First-principles data

We ran rVV10 on a nanosheet of Cr2PdTe6 (space group P-31m) (layer number N = 1) and found that its cleavage energy is 0.6 J/m².

When a neutral Pt-on-Ir antisite in IrPt7 (space group Fm-3m) (32-atom cell) is calculated with HISS, the density of states within about 0.4 eV of the Fermi level is 1.099 states/eV per atom.

When zircon-type HfSiO4 is calculated with DD-r²SCANH, the calculated widest gap near the Fermi level is 8.492 eV and the calculated gap between filled and empty levels is 8.492 eV. As measured, HfSiO4 (amorphous) has a band gap of 6.0 eV.

When a Ga-for-Al substitution in AgAlSSe (space group I212121) (1 out of 8) is calculated with MACE-MPA-0 (machine-learned potential), the substitution energy is 0.8 eV.

When a (110)-oriented surface of FePt2Au (space group P4/mmm) (3.9 Å thick layer) is calculated with r²SCAN, the density of states within about 0.2 eV of the Fermi level is 0.628 states/eV per atom, the spin polarisation near the Fermi level is -41.10 % and the largest spin moment on one atom is 3.544 μB.

When Sb substituting for Te in Ti3S5Te (space group P3m1) (1 in 4) is calculated with rVV10, the substitution energy is 0.7 eV.

We ran r²SCAN+SOC on a neutral Ba interstitial in Ba2S (space group P4/nmm) (24-atom cell) and found that its density of states within about 0.4 eV of the Fermi level is 0.718 states/eV per atom.

We ran PET-MAD-S 1.6 (machine-learned potential) on a neutral native Sc interstitial in Sc2Te3 (space group C2/m) (Te-rich environment, 30 atoms per supercell) and found that its formation energy is 2.2 eV.

When a Pb-for-Zr substitution (14-fold site) in Zr3AlN (space group Cmcm) (16.7% Pb-doped) is calculated with optB88-vdW, the density of states within about 0.4 eV of the Fermi level is 0.615 states/eV per atom.

We ran HSEsol on Si substituting for Ga in Sc4Pt3Ga (space group R-3m) (1 in 4) and found that its density of states within about 0.4 eV of the Fermi level is 0.430 states/eV per atom.

We ran HSE06 on a (10-10)-oriented surface of Y3Rh2Au3 (space group P-62m) (6.2 Å thick layer) and found that its density of states within about 0.2 eV of the Fermi level is 0.415 states/eV per atom.

When a (010)-oriented surface of TiCoSn (space group Pnma) (8.1 Å thick layer) is calculated with HISS, the calculated band gap is 0.0 eV.

When a Mn-for-Ni substitution (5-fold site) in La2Ni3IrGe4 (space group P-4m2) (1 out of 12) is calculated with r²SCAN (remark: doubtful), the net spin moment of the cell is 5.588 μB.

When a neutral O vacancy defect (site 2 of 4) in InCu3Ga4O8 (space group Pmm2) (32-atom supercell) is calculated with HISS, the calculated widest gap near the Fermi level is 0.375 eV and the calculated gap between filled and empty levels is 0.000 eV.

We ran LDA on a neutral Hf vacancy defect (14-fold site) in Hf3Co (space group Cmcm) (Co-rich environment, 24 atoms per supercell) (remark: doubtful: it includes the strain energy of another functional's geometry) and found that its formation energy is 2.9 eV.

When a (001)-oriented surface of Au6Cu5In (space group P2/m) (13.3 Å thick layer) is calculated with r²SCAN, the surface energy is 1.2 J/m².

We ran TM on Fe2Co5Ni (space group I4/mmm) and found that its density of states within about 0.4 eV of the Fermi level is 0.870 states/eV per atom, its spin polarisation near the Fermi level is -60.70 % and its largest spin moment on one atom is 2.694 μB.

We ran BEEF-vdW on Ni4CuAl5 (space group P4/mmm) (remark: doubtful: it includes the strain energy of another functional's geometry) and found that its formation energy is -0.6 eV per atom.

When tetragonal YSi2 is calculated with HSE06, the density of states within about 0.4 eV of the Fermi level is 0.331 states/eV per atom.

When a (100)-oriented surface of CaCoNiGe2 (space group I-4m2) (4.0 Å thick layer) is calculated with HSE06, the net magnetic moment is 0.4 μB per atom.

When a sheet of W2Mo3S2Se8 (space group Cm) (2 layers) is calculated with optB88-vdW, the electron affinity is 4.3 eV.

When the (100) surface of InAl4P5 (space group I-4) (13.1 Å film) is calculated with HSE06, the calculated smallest direct gap is 1.346 eV.

When an In-for-Al substitution in La3Al2O7 (space group I4/mmm) (1 out of 8) is calculated with HSE06, the density of states within about 0.4 eV of the Fermi level is 0.058 states/eV per atom.

We ran HSE06 on a neutral Nb vacancy defect (site 4 of 6) in Nb14RuPt (space group Cmmm) (32-atom supercell) and found that its density of states within about 0.4 eV of the Fermi level is 0.839 states/eV per atom.